Formula	Symmetry	Case	Theory	Remark	Result
alpha-quartz O2Si	-	complex of Si-site Al and Si-site Sn (AlSi–SnSi), charge 0, spin 1/2, about C1 symmetry, nucleus: O with 1 Si at 1.59 Å and 1 Al at 1.69 Å, 2.67 Å from the atom with the most spin	HSE06 hybrid DFT	HSE06, which gave the structure, may spread the hole too far	isotropic ¹⁷O hyperfine coupling a -1.85 MHz; axial ¹⁷O hyperfine coupling b (A∥ = a + 2b) -7.76 MHz; quadrupole coupling eQVzz/h of ¹⁷O -3.55 MHz; field-gradient asymmetry η 0.42; net spin on the atom (in its Voronoi cell) 0.043 electrons; net s spin on the atom (in its PAW sphere) 0.001 electrons
Ir(100) slab, initially bare, with Cl surface coverage of 3.4 atoms per square nanometre	-	reaction HCl(g) → Cl(surface) + 1/2 H2(g), in-plane supercell area: 1.18 nm2	RPBE//r2SCAN+rVV10	r2SCAN+rVV10 missed its lab check	mean reaction energy (from zero up to this coverage) -0.69 eV
rutile TiO2, clean (110) surface	-	ordered monolayer of the phosphonic acid C7H9O3P (R-PO(OH)2 → RPO3H* + H*, R = benzyl, H* on a surface anion), molecular coverage 2.61 nm⁻², 1 per periodic cell	rev-vdW-DF2	sensitive to the slab's thickness	mean number of bonds to the surface 2 per molecule; mean bond length from the molecule's O to the surface's Ti 2.04 Å
hydrolysis of the Si–Ge bond in the SiGe cluster model SiH2(GeH3)-GeH3 by H2O in aqueous solution	-	4 additional explicit water molecules, pure water, direct pathway without an adduct	LC-ωPBE-D3(BJ)/SMD//B3LYP-D4	this method missed its lab check; ωB97M-V's barriers for Ge and SiGe are far above those from measured etch rates	Gibbs energy barrier at 25 °C (largest rise from the reactants or any minimum reached first) 138.0 kJ/mol; log10 of the Eyring rate per bond in s⁻¹ (25 °C, in pure water) -11.4
Ru	P63/mmc	substitutional Ca (CaRu)	optB86b-vdW on r2SCAN geometries	not checked against measurements	solution energy (against bulk Ca) 2.40 eV
bare, unpassivated (10-10) GaN	-	F atom (bonded to C; F-C 1.36 Å; one of 2 alike) of intact adsorbed hexafluorobutadiene, coverage = 1.01/nm2	HSE06 ΔSCF on r2SCAN+rVV10 geometries	not checked against measurements	core-level F 1s binding-energy shift (relative to F bonded to C in gaseous C4F6, F-C 1.35 Å) -3.24 eV
baddeleyite-type HfO2	-	complex of Hf-site Al and Hf-site In (AlHf–InHf), charge -2, atom: O with 1 Al at 1.86 Å, 1 Hf at 2.08 Å and 1 In at 2.16 Å, 1.9 Å from the defect	r2SCAN meta-GGA	-	Bader charge of O (ground state) -1.41 e; change in the Bader charge of O (from the perfect crystal) -0.12 e
amorphous HfO2 on monolayer WSe2	-	W atom (bonded to 1 H at 1.86 Å and 5 Se at 2.50 to 2.53 Å; bonded to the added H; 3.1 Å into the monolayer WSe2 from the other interface) at a Se vacancy with added 2 H (charge -1; spin moment 1 μB; 2.0 Å into the monolayer WSe2 from the interface) in a stack	PBEsol ΔSCF on HSE06+D3(BJ) geometries	atoms' shifts narrowly missed their lab check; one small model of the interface; the mean of any spin-split line	core-level W 4f binding-energy shift (relative to the same atom without the defect) -0.55 eV
corundum (Al2O3)	-	complex of O-site C and Al-site Zn (CO–ZnAl), charge +2, spin 1/2, about C1 symmetry, nucleus: O with 4 Al at 1.84 to 1.97 Å, 2.62 Å from the atom with the most spin	HSE06 hybrid DFT	-	principal ¹⁷O hyperfine value (smallest in size) -6.02 MHz; principal ¹⁷O hyperfine value (middle in size) -6.19 MHz; principal ¹⁷O hyperfine value (largest in size) -20.5 MHz; core-polarization part of the isotropic ¹⁷O hyperfine coupling 3.53 MHz
indium zinc oxide (amorphous, 1 In per 1 Zn)	-	Zn atom (bonded to 5 O; 3.96 Å from the defect) at interstitial H (charge -1; as H on metal; nearest metals Zn at 1.6 Å, Zn at 1.7 Å, In at 3.3 Å, Zn at 3.5 Å and In at 3.6 Å)	r2SCAN meta-GGA	not checked against measurements; a learned potential made the glass; usually not the lowest form at this charge; without the cell's charged background, about 0.2 eV higher per unit of positive charge; with the core hole its sign may differ	initial-state Zn 1s binding-energy shift (relative to its element's mean in the defect-free film) -0.36 eV; initial-state Zn 1s binding-energy shift (relative to the same atom without the defect) -0.04 eV
gas-phase abstraction Rh(EtCp)(chd) + F → Rh(cyclo[C(CHCH3)CHCHCHCH])(chd) + HF	-	chd: 1,3-cyclohexadiene	transition-state theory with Eckart tunneling on r2SCAN-D4//ωB97X-D3(BJ)	not checked against measurements; in ωB97M-V at 300 °C it's limited by collisions, so only an upper bound; overstated, as the saddle lies below the reactants	log10 of the rate constant in cm³ molecule⁻¹ s⁻¹ (100 °C, high-pressure limit) -9.3; log10 of the rate constant in cm³ molecule⁻¹ s⁻¹ (200 °C, high-pressure limit) -9.2; log10 of the rate constant in cm³ molecule⁻¹ s⁻¹ (300 °C, high-pressure limit) -9.2; log10 of the rate constant in cm³ molecule⁻¹ s⁻¹ (400 °C, high-pressure limit) -9.2
relaxed Si0.25Ge0.75(001) capped with SiO2	-	Ge dangling bond (backed by two Si and one Ge) (charge -1; 0.9 Å into the Si0.25Ge0.75 from the interface; nearest its centre are Ge at 0.0 Å, Si at 2.4 Å and Si at 2.5 Å) in a stack	PBEsol on HSE06 geometries	atoms' shifts narrowly missed their lab check; one small model of the interface; the alloy is an ordered stand-in	initial-state Ge 2p binding-energy shift caused by the defect (one atom 0.0 Å from the defect's centre) -0.96 eV; initial-state Si 2p binding-energy shift caused by the defect (one atom 2.4 Å from the defect's centre) -0.47 eV; initial-state Si 2p binding-energy shift caused by the defect (one atom 2.5 Å from the defect's centre) -0.48 eV; initial-state Ge 2p binding-energy shift caused by the defect (one atom 2.5 Å from the defect's centre) -0.48 eV; initial-state O 1s binding-energy shift caused by the defect (one atom 3.1 Å from the defect's centre, the lower in value of 2 sorts there) -0.43 eV; initial-state O 1s binding-energy shift caused by the defect (one atom 3.1 Å from the defect's centre, the higher in value of 2 sorts there) -0.32 eV
aqueous species Mg(C4H5O6)(H2O)5⁺	-	octahedral, singlet, ligand bound by 1 carboxyl O, protonated at alcohol O ×2 and carboxyl O; ligand, in any protonation state: L-tartrate	ωB97M-V/SMD//B3LYP-D4 with no outer waters	-	intrinsic atomic orbital charge on Mg 1.65 e; intrinsic atomic orbital charge on the L-tartrate ligand -0.79 e; mean intrinsic atomic orbital charge per water ligand 0.03 e; intrinsic atomic orbital charge on the most positive H 0.435 e
aqueous-phase reaction [Cu(C3H4N2)2(H2O)4]²⁺ + C3H4N2 → [Cu(C3H4N2)3(H2O)2]²⁺ + 2 H2O	-	ligand, in any protonation state: imidazole	LC-ωPBE-D3(BJ)/SMD//B3LYP-D4 with no outer waters	the same calculation in ωB97M-V/SMD missed its lab check; the method's mean absolute error on like measurements is 10.4 log units	log10 of the binding constant at 25 °C 8.0
a Si vacancy near the interface of SiO2 on Si(001) (model 2)	-	2.7 Å into the Si from interface 1	TASK	one site in one model; one charge is only metastable; includes a wider rearrangement of the stack; the same calculation in HSE06 missed its lab check	transition level above valence band of Si (+1/0) -0.12 eV; transition level above valence band of Si (-1/-2) 1.05 eV
near-interface C_Hf in an a-HfO2/a-SiO2 stack	-	d = 0.1 Å from interface 2 into a-SiO2, local coordination 7 × O	HSE06 hybrid DFT	one site in one model; its depth differs with its charge	net spin moment (charge state +2) 0.00 μB; length of the C atom's shortest bond, to O (charge state +2) 1.223 Å; intrinsic atomic orbital (IAO) charge of the C atom (charge state +2) 0.75 e
TiSi2(001) (Strukturbericht C54, clean surface)	-	Cl atom (bonded to P; one of 3 alike) of intact adsorbed PCl3, coverage = 0.64/nm2	RPBE ΔSCF on r2SCAN+rVV10 geometries	its lab check passed, but had no case like this; the thin slab distorts; the surface is metastable, as it has a lower form; at best metastable, as a reacted form is lower	core-level Cl 2p3/2 binding energy (from the Fermi level, calibrated to one measured line) 199.22 eV
Si2Zr	Cmcm	interstitial F diffusion, ∥ [100], fastest axis	PBEsol + harmonic transition-state theory on rescaled r2SCAN geometries and vibrations	not checked against measurements; most of the impurity would be trapped at vacancies, so a measured diffusivity would be lower	log10 of the diffusivity in m²/s (100 °C) -11.5; log10 of the diffusivity in m²/s (400 °C) -9.1; log10 of the diffusivity in m²/s (800 °C) -7.9; activation energy of diffusion (Arrhenius slope at 400 °C) 0.41 eV; log10 of the diffusion prefactor D0 in m²/s (400 °C) -6.0
Si(100)-(2×1) saturated with coadsorbed NH2 and H (one of each per dimer, NH2 in a same-side arrangement along the row)	-	etch step (*Si)2(*SiH)Si(NH2) + HCl(g) → (*Si)2(*SiH)SiCl + NH3(g) (HCl replacing NH2), lateral cell size: 1.18 nm²	r2SCAN+rVV10	-	zero-point correction to the reaction energy (from the separated reactants to the separated products) 0.08 eV
iron-doped wurtzite GaN (16.7% of cation sites)	-	relaxed lattice parameters and positions (zero stress), one Ga40Fe8N48 SQS, no configurational averaging	r2SCAN+rVV10	the same calculation in HSE06 missed its lab check; an electronic state is unsure	calculated band gap (counting any defect levels) 0.86 eV
hydrogen-terminated Si-face 4H-SiC(0001) surface (one H on each surface Si)	-	band of the antisymmetric C-H stretch of CH3 bonded to N (the 3rd highest in wavenumber of 3 such; 6 modes per cell) at the reacting site after the step Si-H* + Hf(NMe2)4 → Si-Hf(NMe2)3* + HNMe2, slab model with a cell area of 1.0 nm²	DFT (PBEsol)	not checked against measurements; the product may have lower forms; rough, from few k-points	infrared intensity (per cell, summed over both in-plane directions) 55 km/mol
amorphous Ta2O5 bearing 4.7 OH groups per square nanometer	-	surface Ta atom (bonded to 6 O; 3.8 Å below the adsorbate-free surface's top heavy atom) beside intact adsorbed MoO2Cl2, coverage = 0.79/nm2	r2SCAN ΔSCF on r2SCAN+rVV10 geometries	its lab check passed, but had no case like this; one small patch, and a learned potential made the glass; the surface is metastable, as it has a lower form; less sure for a transition metal in a compound	core-level Ta 4f7/2 binding-energy shift (relative to the substrate's own line) -0.11 eV; initial-state part of the Ta 4f7/2 shift (relative to the substrate's own line) -0.17 eV; final-state (screening) part of the Ta 4f7/2 shift (relative to the substrate's own line) 0.06 eV
the reaction Si3H8* → SiH3SiH2* + SiH3* on Si-terminated NbSi2(10-12) precovered with 7.8 CH3 per nm²	-	1.53 nm² cell	RPBE//rev-vdW-DF2	the surface itself rearranges; it may split as it lands; the saddle has no imaginary mode on a rigid slab; the layer rearranges into a higher form than its reference, and a lower one may exist; may include a further rebuilding of the surface; further bonds break past the saddle; the reactant is unbound in this method, so this means little	activation barrier from the adsorbed reactant 2.08 eV
decomposition of surface-bound CH3CH2I to surface-bound CH3CHI and H on Rh(111) with 3.0 coadsorbed CH2CHCH2 per nm²	-	periodic surface cell of 1.01 square nanometres	harmonic transition-state theory on optB88-vdW//rev-vdW-DF2	the same calculation in rev-vdW-DF2 missed its lab check on clean surfaces' barriers; the barrier may be too high, as the path starts above the reactants' lowest state; any barrier to entering the layer is left out	log10 of the reaction probability per collision from the gas (300 °C, if the layer doesn't block it) -3.6